DFT results

Q: What does PBE+D3(BJ) give for BiSbTe3 [R3m] (ε_[11-20] = +1.5%, uniaxial)?
A: The volume is 33 Å³ per atom.